Calculated properties

When F on O's site in a stack of amorphous SiO2 between Ru(0001) electrodes with 1.1 more O per nm² (in amorphous SiO2, 10.4 Å from the outermost electrode layer at interface 1, site with 2 Si nearest neighbours, areal density 10.5×10¹³ cm⁻²) is calculated with LAK (remark: one site in one model; the defect moves or rebonds away from this site; another charge is nearly as low), the formal charge state of the defect at the electrode's EF is 0.00 e, the Bader electrons gained by the electrode from the defect is -0.01 and the QTAIM atomic charge of F is -0.89 e. When N_O in the TiN(001)/a-Al2O3/TiN(001) stack with 5.2 excess O per nm² (in amorphous Al2O3, 9.0 Å from the outermost electrode layer at interface 1, site with 3 Al nearest neighbours, areal density 8.6×10¹³ cm⁻²) is calculated with r2SCAN meta-GGA (remark: one site in one model), the formal charge state of the defect at the electrode's EF is 0.00 e, the Bader electrons gained by the electrode from the defect is 0.00, the QTAIM atomic charge of N is -1.70 e and the shortest interatomic distance from the N atom to a bonded neighbor, Al is 1.86 Å. When an O vacancy in a stack of amorphous SiO2 between Mo(110) electrodes with 1.8 more O per nm² (8.1 Å from the electrode's outer plane at interface 1, in the amorphous SiO2, at a site bonded to 2 Si, 8.9×10¹³ per cm²) is calculated with r2SCAN meta-GGA (remark: one site in one model), the formal charge state of the defect at the electrode's EF is 0.00 e, the Bader electrons gained by the electrode from the defect is 0.01 and the shortest distance across the vacancy, Si-Si is 2.43 Å. When La-substituted Zr site in an a-ZrO2 stack with TiN(001) electrodes on both sides and 5.2 more O per square nanometre (in amorphous ZrO2, 8.9 Å from the outermost electrode layer at interface 1, site with 6 O nearest neighbours, areal density 8.6×10¹³ cm⁻²) is calculated with LAK (remark: one site in one model; the charge is unsure), the formal charge state of the defect at the electrode's EF is -1 e. We ran r2SCAN meta-GGA on substitutional La on the Hf site in the TiN(001)/m-HfO2(010)/TiN(001) metal–insulator–metal stack (within the monoclinic HfO2 layer, d = 4.5 Å from the electrode's outermost plane, interface 1, 6 O neighbours, 9.4×10¹³ cm^-2) (remark: one site in one model; the defect moves or rebonds away from this site) and found that its formal charge state of the defect at the electrode's EF is -1 e, its Bader electrons gained by the electrode from the defect is -0.49, its QTAIM atomic charge of La is 2.22 e and its shortest interatomic distance from the La atom to a bonded neighbor, O is 2.29 Å. We ran r2SCAN meta-GGA on Mo on Al's site in a stack of amorphous Al2O3 between Mo(110) electrodes (in amorphous Al2O3, 9.0 Å from the outermost electrode layer at interface 1, site with 4 O nearest neighbours, areal density 8.9×10¹³ cm⁻²) (remark: one site in one model; another charge is nearly as low) and found that its formal charge state of the defect at the electrode's EF is 0.00 e, its Bader electrons gained by the electrode from the defect is -0.01, its QTAIM atomic charge of Mo is 1.89 e and its shortest interatomic distance from the Mo atom to a bonded neighbor, O is 2.03 Å. When the O vacancy in Mo(110)/m-HfO2(010)/Mo(110) (within the monoclinic HfO2 layer, d = 4.5 Å from the electrode's outermost plane, interface 2, 3 Hf neighbours, 9.4×10¹³ cm^-2) is calculated with HSE06 hybrid DFT (remark: one site in one model; another charge is nearly as low), the formal charge state of the defect at the electrode's EF is 2 e, the Bader electrons gained by the electrode from the defect is 0.57 and the shortest distance across the vacancy, Hf-Hf is 3.62 Å. When oxygen vacancy in TiN(001)/a-SiO2/TiN(001) stack (+1.7 O/nm²) (in amorphous SiO2, 10.1 Å from the outermost electrode layer at interface 1, site with 2 Si nearest neighbours, areal density 8.6×10¹³ cm⁻²) is calculated with LAK (remark: one site in one model), the formal charge state of the defect at the electrode's EF is 0.00 e and the Bader electrons gained by the electrode from the defect is 0.01. We ran r2SCAN meta-GGA on oxygen vacancy in Pt(111)/a-HfO2/Pt(111) stack (in amorphous HfO2, 9.4 Å from the outermost electrode layer at interface 1, site with 4 Hf nearest neighbours, areal density 9.9×10¹³ cm⁻²) (remark: one site in one model) and found that its formal charge state of the defect at the electrode's EF is 2 e, its Bader electrons gained by the electrode from the defect is 0.88 and its shortest distance across the vacancy, Hf-Hf is 3.68 Å. When an O vacancy in an O-enriched stack of amorphous HfO2 between W(110) electrodes, 6.2 extra O per nm² (in amorphous HfO2, 8.0 Å from the outermost electrode layer at interface 2, site with 3 Hf nearest neighbours, areal density 8.8×10¹³ cm⁻²) is calculated with HSE06 hybrid DFT (remark: one site in one model), the formal charge state of the defect at the electrode's EF is 0.00 e, the Bader electrons gained by the electrode from the defect is -0.01 and the shortest distance across the vacancy, Hf-Hf is 3.36 Å.